Computed values

When Ga on Hf's site near the interface of amorphous HfO2 on amorphous InGaZnO4 (2.0 Å into the amorphous HfO2 from interface 2, at a site bonded to 6 O) is calculated with HISS (remark: one site in one model; a metastable level in HSE06; involves a charge at which the stack's own anions bond to each other; not converged with the cell's size; the same calculation in HSE06 missed its lab check), the (+1/0) charge transition level above the VBM of amorphous InGaZnO₄ is 2.79 eV.

We ran TASK on near-interfacial V_O defect with one S atom added, a-SiO₂ on a-InGaZnO₄ (a-InGaZnO₄ side of interface 1, d = 1.3 Å) (remark: one site in one model; a metastable level in HSE06; includes a wider rearrangement of the stack; an unsure charge correction; the same calculation in HSE06 missed its lab check) and found that its (+4/+3) charge transition level above the VBM of amorphous InGaZnO₄ is 1.43 eV.